DFT results

Within r2SCAN+rVV10, a free-standing (001) slab of tetragonal (P42/nmc) Hf0.5Zr0.5O2 with 6 cation layers (alternating Hf/Zr planes, NH replacing O at a coverage of 2 per 26 Å² per side, indexed to a 3.6 × 3.6 × 5.2 Å cell) (remark: not checked against measurements; it may have no barrier to the lower form; sensitive to the arrangement of H; only metastable) is found to have an absolute vacuum-level difference between the two surfaces of 0.00 eV and a shift in bulk-based ionization potential from the bare-slab value (averaged over both surfaces) of -1.82 eV.